GeSc2SeTe3 (No. 44) by PET-OMAD-S (machine-learned potential) → mean atomic volume 26.6 Å³ per atom
SiSn (No. 51), biaxial ε∥ = -1.6%, (001) plane by GFN1-xTB (tight binding) (remark: without LO-TO splitting) → ω_max(Γ) 478 1/cm
AuHf2 (No. 139) by GGA-PBEsol (remark: without LO-TO splitting) → ω_max(Γ) 168 1/cm
Ga3In3P2As4 (No. 8) by PET-OMat-S (machine-learned potential) → softest optical mode frequency at q = 0 (negative if unstable) 42.04 1/cm
rocksalt lutetium monosulfide by GGA-PBE → N(E) within ~0.2 eV of EF 0.424 states/eV per atom, mean Fermi speed 9.084 10⁵ m/s
MoWTe4, 2D sheet, +0.8% equibiaxial in-plane strain by HSE06@PBE → electron affinity χ 3.30 eV
In4TeSeS2 (No. 156) by PET-MAD-S 1.6+D3(BJ) (machine-learned potential) → E_form -0.63 eV per atom
W2GeSi3 (No. 109) by MACE-MPA-0 (machine-learned potential) → softest optical mode frequency at q = 0 (negative if unstable) 111.4 1/cm
KH2PO3Te (No. 8) by GGA-PBEsol → CBM effective mass 0.60 m_0
PbSnS4 (No. 82) by GGA-PBEsol → CBM effective mass 0.21 m_0
MoReSn2Se8 (P3m1) by rev-vdW-DF2 → N(E) within ~0.4 eV of EF 0.427 states/eV per atom
GeSSe, 2D sheet by RPBE (remark: doubtful) → ionization potential (IP) 5.68 eV